Calculated properties

Q: What does r2SCAN+rVV10 give for the etch step (*Ge)3Ge(CH3) + HF(g) → (*Ge)2GeF(CH3) + *GeH (HF breaking the Ge-Ge back bond) on mono-H-terminated Ge(111), one H per top-layer Ge (in-plane supercell area: 1.25 nm2)?
A: The Ge-F separation at the saddle point (bond formed in the reaction) is 2.06 Å, the Ge-H separation at the saddle point (bond formed in the reaction) is 1.79 Å, the F-H separation at the saddle point (bond broken in the reaction) is 1.10 Å, the r‡(Ge-Ge), bond cleaved in the reaction is 3.26 Å and the lower bound on the imaginary frequency of the transition state is 409 cm-1.